r²SCAN+rVV10 predicts that LiMg(CN2)(N3) (P2/m) has a magnetic moment per atom of 0.00 μB per atom.
r²SCAN+rVV10 gives RbTiCl3 (Cmcm) a magnetic moment per atom of 0.00 μB per atom.
r2SCAN gives Ni2FeCr (I4/mmm) a magnetic moment per atom of 0.00 μB per atom.
PBEsol predicts that Li2MnTeO6 (R-3) has a magnetic moment per atom of 0.00 μB per atom.
PBE gives chalcopyrite magnesium silicon phosphide (I-42d) a magnetic moment per atom of 0.00 μB per atom.
HSE06+D3 predicts that kieserite (MgSO4·H2O) has a magnetic moment per atom of 0.00 μB per atom.
r2SCAN predicts that ScMg2CuS4 (P4/mmm) has a magnetic moment per atom of 0.00 μB per atom.
r²SCAN+rVV10 gives NbCoTe2 (P21/c) a magnetic moment per atom of 0.00 μB per atom.
r²SCAN+U predicts that VCuCsF6 (C2/c) has a magnetic moment per atom of 0.00 μB per atom.
r2SCAN predicts that MgLi (R-3m) has a magnetic moment per atom of 0.00 μB per atom.
r2SCAN gives RhMn4 (I4/m) a magnetic moment per atom of 0.00 μB per atom.
r2SCAN gives Lu3PS3 (Pmmm) a magnetic moment per atom of 0.00 μB per atom.
r²SCAN+U gives kieserite-type MnSeO4·H2O a magnetic moment per atom of 0.00 μB per atom.
r²SCAN+D4 gives SBr4POCl (P21/m) a magnetic moment per atom of 0.00 μB per atom.
r2SCAN predicts that Cr2BeB6 (P6/mmm) has a magnetic moment per atom of 0.42 μB per atom.
r2SCAN gives LiGe2N3 (Cmc21) a magnetic moment per atom of 0.00 μB per atom.